Simulation summary

Crystal & Space group & Case & Method & Volume [Å³/atom] \\
\hline
Co25Ni4 & I-43m & - & r2SCAN & 11 \\
Fe3 Ir1 & #225 & - & r2SCAN & 13 \\
K24Ag7BiF48 & P-1 & - & r2SCAN & 17 \\
Ba2 O3 Pb1 & #14 & - & r2SCAN & 21 \\
Mo1 O6 Sc2 & #136 & - & r2SCAN+rVV10 & 12 \\
N1 Ta1 Zr1 & #129 & - & r2SCAN & 14 \\
Ag2 O13 Ti6 & #12 & no spin & r2SCAN & 12 \\
Ag2 Ga1 In1 S4 & #82 & - & r2SCAN+rVV10 & 23 \\